Computed values

| crystal | case | method | remark | result |
|---|---|---|---|---|
| oxidative attack of CH3C(O)OOH on the Si–H bond of the SiGe model cluster SiH2(GeH3)-H in aqueous solution | 3 additional explicit water molecules, 1 M etchant, stepwise oxidation | r²SCAN-D4/SMD//B3LYP-D4 | this method missed its lab check; in ωB97M-V/SMD it lies below a neighboring minimum, so is no barrier from that side | Gibbs energy of the first transition state relative to the separated reactants (Si-O forms and 2 H transfers, 25 °C) 70.5 kJ/mol |
| InF3(01-12) | ligand transfer F* + AlCl(CH3)2 → CH3* + AlFCl(CH3), which hands CH3 to a top In atom (originally bonded to 6 F), 1.17 nm² cell | ωB97M-V//r²SCAN+rVV10 | not checked against measurements | adsorption energy before reaction (negative if bound) -2.13 eV; reaction energy (from the separated reactants to the separated products) -0.35 eV; reaction energy (from the separated reactants to the adsorbed products, before desorption) -2.08 eV; desorption energy of the gaseous product 1.73 eV |